Calculated properties

revTPSS run on monoclinic CoFeB₂ (P2₁/m) finished: density of states N(E) averaged over approximately E_F ± 0.2 eV = 0.589 states/eV per atom, near-E_F spin polarization = -68.10 %, highest spin magnetic moment among all atomic sites = 1.090 Bohr magnetons
DFT-PBEsol run on hexagonal Al₅CuAu₄ (P6̄m2) finished: density of states N(E) averaged over approximately E_F ± 0.2 eV = 0.397 states/eV per atom
DFT (r2SCAN) run on tetragonal dimolybdenum nitride, (001) biaxial strain, ε_∥ = +2%, ε_⊥ = 0 finished: density of states N(E) averaged over approximately E_F ± 0.2 eV = 0.683 states/eV per atom, E(ε) − E(0) = 20.86 meV atom⁻¹, mean in-plane stress σ_∥ (positive = tensile) = 13.45 GPa
DFT-PBE run on Ce2Cl3Br3 (Pm), -3.6% uniaxial strain along [010] finished: density of states N(E) averaged over approximately E_F ± 0.2 eV = 1.453 states/eV per atom, near-E_F spin polarization = 100 %, highest spin magnetic moment among all atomic sites = 0.986 Bohr magnetons, E(ε) − E(0) = 2.508 meV atom⁻¹, σ_uniaxial (tensile > 0) = -0.956 GPa
DFT-PBEsol run on rhombohedral AuPd (R3̄m), (0001) biaxial strain, ε_∥ = +2.25%, ε_⊥ = 0 finished: density of states N(E) averaged over approximately E_F ± 0.2 eV = 0.676 states/eV per atom, ⟨v_F⟩ = 4.880 10⁵ m/s, E(ε) − E(0) = 18.88 meV atom⁻¹, mean in-plane stress σ_∥ (positive = tensile) = 8.040 GPa
DFT-PBE run on ReWSe₃Te, sheet finished: density of states N(E) averaged over approximately E_F ± 0.2 eV = 0.437 states/eV per atom
RPBE run on tetragonal NbVCN (P4/mmm), (001) in-plane biaxial strain of -2.4% finished: density of states N(E) averaged over approximately E_F ± 0.2 eV = 0.484 states/eV per atom, ⟨v_F⟩ = 5.711 10⁵ m/s
DFT (LDA) run on hexagonal GaTi₂ (P6₃/mmc), under uniaxial strain of +2% in the [112̄0] direction, other dimensions fixed finished: density of states N(E) averaged over approximately E_F ± 0.2 eV = 1.252 states/eV per atom
PBE+D3(BJ) run on trigonal BiAuSe₂ (P3m1) finished: density of states N(E) averaged over approximately E_F ± 0.2 eV = 0.255 states/eV per atom, ⟨v_F⟩ = 4.116 10⁵ m/s
rev-vdW-DF2 run on hexagonal B₂NAs (P6̄m2), lattice fixed to that of B₂NP finished: density of states N(E) averaged over approximately E_F ± 0.2 eV = 0.011 states/eV per atom
DFT-PBE run on rhombohedral TaAgP₂ (R3̄m), at p = 10 GPa (remark: doubtful: the k-mesh, or the interpolation on it, may be too coarse) finished: density of states N(E) averaged over approximately E_F ± 0.2 eV = 0.337 states/eV per atom
optB88-vdW run on tetragonal Sn₃CuO₄ (P4mm), (001) biaxial strain, ε_∥ = +3%, ε_⊥ = 0 finished: density of states N(E) averaged over approximately E_F ± 0.2 eV = 0.237 states/eV per atom
DFT-PBEsol run on B2 W₀.₅Mo₀.₅, -4.5% uniaxial strain parallel to [111] finished: density of states N(E) averaged over approximately E_F ± 0.2 eV = 0.523 states/eV per atom, E(ε) − E(0) = 39.77 meV atom⁻¹, σ_uniaxial (tensile > 0) = -19.12 GPa
DFT-PBEsol run on monoclinic Al₃Cu₂Ag (P2/m) finished: density of states N(E) averaged over approximately E_F ± 0.2 eV = 0.314 states/eV per atom
DFT-PBE run on orthorhombic Al₃CuCo₂W₂ (Pmmm), at p = 4 GPa finished: density of states N(E) averaged over approximately E_F ± 0.2 eV = 0.758 states/eV per atom
DFT-PBE run on NbCr2CN2 (P3m1) finished: density of states N(E) averaged over approximately E_F ± 0.2 eV = 0.365 states/eV per atom
DFT-PBEsol run on C15 Zn₂Zr finished: density of states N(E) averaged over approximately E_F ± 0.2 eV = 1.232 states/eV per atom
DFT (r2SCAN) run on orthorhombic Sn₈CuAu (C222), +2% uniaxial strain parallel to [100] (remark: doubtful) finished: density of states N(E) averaged over approximately E_F ± 0.2 eV = 0.433 states/eV per atom
rSCAN run on CsCl-type LaHg (Pm-3m) finished: density of states N(E) averaged over approximately E_F ± 0.2 eV = 1.377 states/eV per atom, ⟨v_F⟩ = 3.222 10⁵ m/s
DFT-PBE run on monoclinic NiPd (C2/m) finished: density of states N(E) averaged over approximately E_F ± 0.2 eV = 1.554 states/eV per atom, ⟨v_F⟩ = 2.298 10⁵ m/s, near-E_F spin polarization = -78.30 %, highest spin magnetic moment among all atomic sites = 0.807 Bohr magnetons
DFT (LDA) run on tetragonal RbN₂ (I4/mmm), (100) biaxial strain, ε_∥ = +1.5%, ε_⊥ = 0 finished: density of states N(E) averaged over approximately E_F ± 0.2 eV = 0.575 states/eV per atom, ⟨v_F⟩ = 3.790 10⁵ m/s, E(ε) − E(0) = 2.400 meV atom⁻¹, mean in-plane stress σ_∥ (positive = tensile) = 1.121 GPa
DFT-PBEsol run on Ta (Im-3m) finished: density of states N(E) averaged over approximately E_F ± 0.2 eV = 1.302 states/eV per atom, ⟨v_F⟩ = 6.134 10⁵ m/s
DFT-PBEsol run on tetragonal AlCuPt₂ (P4/mmm), +3.6% uniaxial strain parallel to [001] finished: density of states N(E) averaged over approximately E_F ± 0.2 eV = 0.220 states/eV per atom, E(ε) − E(0) = 7.809 meV atom⁻¹, σ_uniaxial (tensile > 0) = 5.387 GPa
LAK run on cubic TaGe (F4̄3m) finished: density of states N(E) averaged over approximately E_F ± 0.2 eV = 0.681 states/eV per atom, ⟨v_F⟩ = 4.307 10⁵ m/s
DFT-PBEsol run on cubic LiPt₇ (Fm3̄m), lattice fixed to that of Pt₇Cu finished: density of states N(E) averaged over approximately E_F ± 0.2 eV = 1.167 states/eV per atom, modulus of rigidity (Hill average) = 93.83 GPa, Hill Young's modulus E_H = 250.0 GPa, C11 = 342.2 GPa, C12 = 201.3 GPa, C44 = 113.7 GPa
DFT (r2SCAN) run on tetragonal In₂FeRu (P4/mmm), at p = 6 GPa finished: density of states N(E) averaged over approximately E_F ± 0.2 eV = 0.816 states/eV per atom, ⟨v_F⟩ = 3.102 10⁵ m/s, near-E_F spin polarization = -53.69 %, highest spin magnetic moment among all atomic sites = 2.618 Bohr magnetons
DFT-PBEsol run on ScTaGe2Te2 (P4mm) finished: density of states N(E) averaged over approximately E_F ± 0.2 eV = 0.273 states/eV per atom
DFT (LDA) run on monoclinic VTiSiGe (Pm), (010) in-plane biaxial strain of -1.6% finished: density of states N(E) averaged over approximately E_F ± 0.2 eV = 0.721 states/eV per atom, ⟨v_F⟩ = 3.191 10⁵ m/s
PBE+D3(BJ) run on monoclinic ordered Zr₀.₅Ti₀.₅SeTe (P2/m), (001) in-plane biaxial strain of -0.8% finished: density of states N(E) averaged over approximately E_F ± 0.2 eV = 0.303 states/eV per atom, E(ε) − E(0) = 1.174 meV atom⁻¹, mean in-plane stress σ_∥ (positive = tensile) = -0.690 GPa
SCAN run on T′-PdLa₂O₄ (I4/mmm) (remark: doubtful) finished: density of states N(E) averaged over approximately E_F ± 0.2 eV = 0.227 states/eV per atom
DFT (LDA) run on rhombohedral NiPd₃Te₄ (R3m) finished: density of states N(E) averaged over approximately E_F ± 0.2 eV = 0.538 states/eV per atom
DFT-PBEsol run on Ni2ZnPb (Fm-3m), on the lattice of Ni2ZnGe finished: density of states N(E) averaged over approximately E_F ± 0.2 eV = 0.373 states/eV per atom, ⟨v_F⟩ = 8.204 10⁵ m/s, modulus of rigidity (Hill average) = 60.35 GPa, Hill Young's modulus E_H = 170.4 GPa, C11 = 353.2 GPa, C12 = 307.7 GPa